r²SCAN+U+rVV10 predicts that CoMnO<sub>4</sub> [Pmc2<sub>1</sub>, orthorhombic] has a formation energy from the elements of -1.28 eV/atom.